Calculated properties

HISS run on substitutional C on an O site with added H near the amorphous Al2O3/amorphous InGaZn4O7 interface, 6.6 Å into the amorphous InGaZn4O7 from interface 1 (remark: one site in one model; one charge is only metastable; the glass itself may hold the carrier; the passivant doesn't stay bonded at the defect; includes a wider rearrangement of the stack; an unsure charge correction; its depth differs with its charge; the same calculation in HSE06 missed its lab check) finished: E(+5/+4) − E_V, with E_V of amorphous InGaZn4O7 = 4.01 eV